Relaxed structures from a DFT study of the aqueous cleavage of the In-O bond of In(OH)2(H2O)-OIn(OH)2(H2O) (a cluster model of In2O3) by HF; 3 further explicit waters

They can include metastable forms and fragments. Learned potentials proposed many of the starting structures.

The products' complex (1 F, 15 H, 2 In and 10 O atoms, singlet), relaxed in B3LYP-D4 in a continuum of water:
28
pbc="F F F"
O 2.45 0.066 0.033
In 1.56 0.232 -1.847
O 0.472 2.076 -1.21
O 2.433 1.187 -3.445
O -0.233 -0.803 -2.067
In -1.206 -0.05 1.892
O -0.552 1.778 1.063
O -2.141 -1.812 2.506
O -1.949 -0.578 -0.185
F -0.624 0.559 3.815
O 2.758 -1.74 -2.332
O 0.747 -1.117 1.537
O -3.303 1.013 2.076
H 2.586 0.948 0.41
H 0.03 1.954 -0.267
H 3.013 0.567 -3.912
H 0.626 -2.006 1.168
H -0.044 2.278 1.719
H -1.957 -1.949 3.446
H -2.6 0.064 -0.509
H -1.247 -0.67 -0.93
H -3.85 0.649 2.792
H -0.073 -1.732 -2.289
H 2.621 -2.435 -1.666
H 1.434 -0.642 0.937
H 2.515 -2.148 -3.18
H -3.232 1.964 2.264
H -0.233 2.349 -1.818

The products' complex (1 F, 15 H, 2 In and 10 O atoms, singlet), relaxed in B3LYP-D4 in a continuum of water:
28
pbc="F F F"
O 2.517 0.734 -2.909
In 1.198 0.36 -1.367
O -0.155 1.903 -0.929
O -0.399 -0.741 -2.54
O 1.453 -1.443 -0.343
In -1.854 -0.854 0.991
O -2.453 -0.841 -1.015
O -0.543 -0.636 2.594
O -1.832 1.378 0.892
F -3.579 -1.473 1.913
O 2.592 1.304 0.171
O -0.639 -2.65 0.406
O 1.313 1.222 2.457
H 2.145 0.412 -3.744
H -0.694 2.083 -1.715
H -0.639 -0.284 -3.362
H -1.013 -3.12 -0.357
H -3.023 -0.075 -1.182
H -0.17 -1.497 2.837
H -1.511 1.775 1.718
H -1.137 1.632 0.158
H 0.623 0.488 2.506
H 2.026 -1.317 0.429
H 2.136 1.289 1.072
H 0.247 -2.218 0.076
H 2.763 2.24 -0.024
H 1.882 1.099 3.231
H -1.256 -0.772 -1.966

The reactants' complex (1 F, 15 H, 2 In and 10 O atoms, singlet), relaxed in B3LYP-D4 in a continuum of water:
28
pbc="F F F"
O -2.293 -0.666 1.752
In -0.24 0.27 2.139
O 1.792 1.253 2.039
O -0.961 2.108 1.48
O 0.475 -0.884 0.496
In 0.753 0.098 -1.428
O 2.143 1.384 -0.474
O -1.071 1.4 -1.046
O -0.822 -1.483 -2.044
F -2.797 -0.563 -0.726
O 0 -0.414 4.053
O 0.922 0.557 -3.45
O 2.364 -1.56 -1.699
H -2.514 -0.659 0.758
H 1.993 1.349 1.023
H -1.837 0.767 -0.981
H -1.021 1.789 -0.114
H 2.499 0.697 2.403
H -1.879 2.231 1.766
H -1.678 -1.225 -1.575
H -1.012 -1.45 -2.995
H 2.078 2.287 -0.817
H -0.78 -0.927 4.315
H -2.346 -1.592 2.035
H 1.671 1.159 -3.575
H 2.226 -2.331 -1.123
H -0.067 -1.681 0.39
H 2.402 -1.914 -2.603
